{"formula": "ScCdAlO4", "sg": "R3m", "xc": "PET-OMAD-S (machine-learned potential)", "remark": "without LO-TO splitting", "top zone-centre optical mode [cm^-1]": 691}